Sr2ZnCd3Ge2Si2 [C2] was studied in PBEsol, where its formation energy equals -0.3 eV/atom.

BiCaLi [P63mc] was studied in LDA, where its formation energy equals -0.7 eV/atom.